InAl<sub>2</sub>NAsP [No. 7] (2 + 2 superlattice) was studied in DFT (r2SCAN), where its R at 589 nm equals 25.65 %, its n(589 nm) equals 3.028, its k (589 nm) equals 0.256, its n(193 nm) equals 1.832 and its k (193 nm) equals 2.393. Within DFT (r2SCAN), PtCu<sub>3</sub> [No. 139] is found to have a R at 589 nm of 65.42 %, a n(589 nm) of 2.270, a k (589 nm) of 3.945 and a k (193 nm) of 1.793. MnNiS<sub>2</sub> [No. 115] was studied in optPBE-vdW, where its R at 589 nm equals 43.18 %, its n(589 nm) equals 2.873, its k (589 nm) equals 2.286, its n(193 nm) equals 1.458 and its k (193 nm) equals 1.415. Experiment gives K0.5Na0.5NbO3 (alloy, Amm2) a refractive index of 2.23 (film, at 670 nm, along c, 298 K, approximate value, waveguide refractometry). Within DFT (r2SCAN), ordered K<sub>0.5</sub>Na<sub>0.5</sub>NbO<sub>3</sub> [No. 99] (1 + 1 superlattice) is found to have a R at 589 nm of 16.90 %, a n(589 nm) of 2.396, a k (589 nm) of 0.000, a n(193 nm) of 0.978 and a k (193 nm) of 1.155. Sr2MnZnO2SeS [P3m1] (2 + 2 superlattice) was studied in DFT (PBEsol), where its R at 589 nm equals 19.20 %, its n(589 nm) equals 2.556, its k (589 nm) equals 0.087, its n(193 nm) equals 2.234 and its k (193 nm) equals 1.427. Within DFT (PBEsol), ordered Ta<sub>0.5</sub>Nb<sub>0.5</sub>Zn<sub>2</sub>Tl [No. 123] (1 + 1 superlattice) (remark: doubtful: the k-mesh, or the interpolation on it, may be too coarse) is found to have a R at 589 nm of 52.38 %, a n(589 nm) of 4.204 and a k (589 nm) of 2.869. Within DFT (PBEsol), BaPdRuSi<sub>2</sub> [No. 119] is found to have a R at 589 nm of 47.06 %, a n(589 nm) of 3.084, a k (589 nm) of 2.574, a n(193 nm) of 1.787 and a k (193 nm) of 1.479. Within AM05, Cr<sub>4</sub>Ga [No. 87] is found to have a R at 589 nm of 64.52 %, a n(589 nm) of 4.883, a k (589 nm) of 4.521, a n(193 nm) of 1.528 and a k (193 nm) of 2.325.